Simulation summary

monoclinic gallium oxide, Al–Fe complex (AlGa–FeGa), charge +1, spin 2, on the Ga site with 6 O at a mean 2.00 Å and the Ga site with 6 O at a mean 2.00 Å, about C1 symmetry, nucleus: Ga with 4 O at 1.82 to 1.90 Å, 3.29 Å from the atom with the most spin; PBEsol on HSE06 geometries (remark: the ground state is unsure; the isotropic part lacks core polarization); isotropic ⁶⁹Ga hyperfine coupling a 7.54 MHz; axial ⁶⁹Ga hyperfine coupling b (A∥ = a + 2b) 1.16 MHz
wurtzite gallium nitride (space group No. 186), Fe–P complex (FeGa–PN), charge +1, spin 2, about C3v symmetry, nucleus: Ga with 3 N at 1.92 to 1.93 Å and 1 P at 2.26 Å, 3.71 Å from the atom with the most spin, mean of 3 alike; DFT-HSE06 (remark: may be spin-contaminated; the isotropic part lacks core polarization); isotropic ⁶⁹Ga hyperfine coupling a 8.43 MHz; axial ⁶⁹Ga hyperfine coupling b (A∥ = a + 2b) 1.21 MHz
3C-gallium phosphide, N–vacancy complex (NP–VGa), charge -1, spin 1, about C3v symmetry, nucleus: Ga with 4 P at 2.36 to 2.39 Å, 2.36 Å from the atom with the most spin, mean of 6 alike; DFT-HSE06 (remark: the isotropic part lacks core polarization); isotropic ⁶⁹Ga hyperfine coupling a -8.11 MHz; axial ⁶⁹Ga hyperfine coupling b (A∥ = a + 2b) 3.22 MHz